{"compound": "MnCr₃Te₈", "space_group": "R3̄m", "method": "r2SCAN+rVV10", "exfoliation energy [meV/Å²]": 23.2, "E_exf per atom [meV atom⁻¹]": 97, "interlayer binding energy for an energetically more favourable stacking [meV/Å²]": 26.6, "density of states D(EF) of the free-standing layer [per eV per atom]": 0.31, "single-layer work function Φ [eV]": 5.42}
{"compound": "Ag₂ThI₈", "space_group": "C2/m", "method": "r2SCAN+rVV10", "exfoliation energy [meV/Å²]": 10.4, "E_exf per atom [meV atom⁻¹]": 76, "ionization potential (IP) of the isolated layer [eV]": 6.40}
{"compound": "PbInS₂Br", "space_group": "P2₁/m", "method": "r2SCAN+rVV10", "exfoliation energy [meV/Å²]": 21.1, "E_exf per atom [meV atom⁻¹]": 94, "ionization potential (IP) of the isolated layer [eV]": 6.33}
{"compound": "Ca₂CoSi", "space_group": "R3m", "method": "r2SCAN+rVV10", "exfoliation energy [meV/Å²]": 54.5, "E_exf per atom [meV atom⁻¹]": 184, "density of states D(EF) of the free-standing layer [per eV per atom]": 0.88, "single-layer work function Φ [eV]": 3.05, "vertical distance between the top and bottom atoms of a layer [Å]": 3.69}
{"compound": "NpSeI", "space_group": "Pmmn", "method": "r2SCAN+rVV10", "exfoliation energy [meV/Å²]": 12.1, "E_exf per atom [meV atom⁻¹]": 52, "ionization potential (IP) of the isolated layer [eV]": 5.34}
{"compound": "ordered Sn₀.₅Ge₀.₅Se", "space_group": "Pmc2₁", "method": "r2SCAN+rVV10", "exfoliation energy [meV/Å²]": 32.5, "E_exf per atom [meV atom⁻¹]": 147, "vacuum level difference between the two sides of the monolayer [eV]": 0.39}
{"compound": "PuHI₂", "space_group": "R3m", "method": "r2SCAN+rVV10", "exfoliation energy [meV/Å²]": 15.1, "E_exf per atom [meV atom⁻¹]": 54, "ionization potential (IP) of the isolated layer [eV]": 5.36, "depth of the monolayer conduction band minimum below the vacuum level [eV]": 4.66}
{"compound": "MnSb₄Se₇", "space_group": "Cm", "method": "r2SCAN+rVV10", "exfoliation energy [meV/Å²]": 25.7, "E_exf per atom [meV atom⁻¹]": 57, "vacuum level difference between the two sides of the monolayer [eV]": 0.22}
{"compound": "KNbOBr₂Cl₂", "space_group": "C2", "method": "r2SCAN+rVV10", "exfoliation energy [meV/Å²]": 12.2, "E_exf per atom [meV atom⁻¹]": 51, "interlayer binding energy for an energetically more favourable stacking [meV/Å²]": 12.8, "ionization potential (IP) of the isolated layer [eV]": 7.66, "depth of the monolayer conduction band minimum below the vacuum level [eV]": 5.36}
{"compound": "PtSeS", "space_group": "R3̄m", "method": "r2SCAN+rVV10", "exfoliation energy [meV/Å²]": 22.1, "E_exf per atom [meV atom⁻¹]": 84, "interlayer binding energy for an energetically more favourable stacking [meV/Å²]": 22.2, "vacuum level difference between the two sides of the monolayer [eV]": 0.74}
{"compound": "PdSb₂S₄", "space_group": "P2₁/c", "method": "r2SCAN+rVV10", "exfoliation energy [meV/Å²]": 26.0, "E_exf per atom [meV atom⁻¹]": 139, "ionization potential (IP) of the isolated layer [eV]": 5.85}
{"compound": "C₁₈H₁₀CuN₄O₄", "space_group": "P1̄", "method": "r2SCAN+rVV10", "exfoliation energy [meV/Å²]": 33.3, "E_exf per atom [meV atom⁻¹]": 25, "ionization potential (IP) of the isolated layer [eV]": 4.34, "depth of the monolayer conduction band minimum below the vacuum level [eV]": 2.72, "vertical distance between the top and bottom atoms of a layer [Å]": 19.29}
{"compound": "WO2F2", "space_group": "Pmc21", "method": "r2SCAN+rVV10", "remark": "The exfoliation energy lies outside the usual range, so it may be wrong", "exfoliation energy [meV/Å²]": 3.5, "E_exf per atom [meV atom⁻¹]": 10, "interlayer binding energy for an energetically more favourable stacking [meV/Å²]": 24.1}
{"compound": "Sr₂CuGa", "space_group": "R3m", "method": "r2SCAN+rVV10", "exfoliation energy [meV/Å²]": 36.0, "E_exf per atom [meV atom⁻¹]": 149, "density of states D(EF) of the free-standing layer [per eV per atom]": 0.34, "single-layer work function Φ [eV]": 2.61, "vertical distance between the top and bottom atoms of a layer [Å]": 3.86}
{"compound": "Ag₃ZrBr₈", "space_group": "R3̄m", "method": "r2SCAN+rVV10", "exfoliation energy [meV/Å²]": 13.3, "E_exf per atom [meV atom⁻¹]": 62, "density of states D(EF) of the free-standing layer [per eV per atom]": 0.57, "single-layer work function Φ [eV]": 6.59}
{"compound": "C8H6CdClN3O3S", "space_group": "P21", "method": "r2SCAN+rVV10", "exfoliation energy [meV/Å²]": 29.9, "E_exf per atom [meV atom⁻¹]": 57, "ionization potential (IP) of the isolated layer [eV]": 6.85, "depth of the monolayer conduction band minimum below the vacuum level [eV]": 3.18, "vertical distance between the top and bottom atoms of a layer [Å]": 8.17}
{"compound": "NiSe₂Cl", "space_group": "C2/m", "method": "r2SCAN+rVV10", "exfoliation energy [meV/Å²]": 26.6, "E_exf per atom [meV atom⁻¹]": 88, "ionization potential (IP) of the isolated layer [eV]": 6.53, "depth of the monolayer conduction band minimum below the vacuum level [eV]": 6.25}
{"compound": "Nb₂VS₆", "space_group": "C2/m", "method": "r2SCAN+rVV10", "exfoliation energy [meV/Å²]": 20.8, "E_exf per atom [meV atom⁻¹]": 69, "interlayer binding energy for an energetically more favourable stacking [meV/Å²]": 23.0, "density of states D(EF) of the free-standing layer [per eV per atom]": 0.40, "single-layer work function Φ [eV]": 5.75}
{"compound": "KLiSnS₂", "space_group": "C2/m", "method": "r2SCAN+rVV10", "exfoliation energy [meV/Å²]": 18.7, "E_exf per atom [meV atom⁻¹]": 65, "ionization potential (IP) of the isolated layer [eV]": 5.05}
{"compound": "CaBi2O(BO3)2", "space_group": "Pnma", "method": "r2SCAN+rVV10", "exfoliation energy [meV/Å²]": 46.8, "E_exf per atom [meV atom⁻¹]": 94, "ionization potential (IP) of the isolated layer [eV]": 5.57, "depth of the monolayer conduction band minimum below the vacuum level [eV]": 1.63}
{"compound": "InHCl4", "space_group": "C2/c", "method": "r2SCAN+rVV10", "remark": "The exfoliation energy lies outside the usual range, so it may be wrong", "exfoliation energy [meV/Å²]": 4.7, "E_exf per atom [meV atom⁻¹]": 15, "interlayer binding energy for an energetically more favourable stacking [meV/Å²]": 12.9, "ionization potential (IP) of the isolated layer [eV]": 8.34, "depth of the monolayer conduction band minimum below the vacuum level [eV]": 3.92}
{"compound": "BeSnF₄", "space_group": "P2₁/m", "method": "r2SCAN+rVV10", "exfoliation energy [meV/Å²]": 23.4, "E_exf per atom [meV atom⁻¹]": 64, "exfoliation energy without layer relaxation [meV/Å²]": 31.4}
{"compound": "ScInS₃", "space_group": "P2₁/m", "method": "r2SCAN+rVV10", "exfoliation energy [meV/Å²]": 17.0, "E_exf per atom [meV atom⁻¹]": 43, "exfoliation energy without layer relaxation [meV/Å²]": 21.5, "ionization potential (IP) of the isolated layer [eV]": 6.80}
{"compound": "AcTeI", "space_group": "Pmmn", "method": "r2SCAN+rVV10", "exfoliation energy [meV/Å²]": 12.7, "E_exf per atom [meV atom⁻¹]": 67, "ionization potential (IP) of the isolated layer [eV]": 6.21, "depth of the monolayer conduction band minimum below the vacuum level [eV]": 3.49}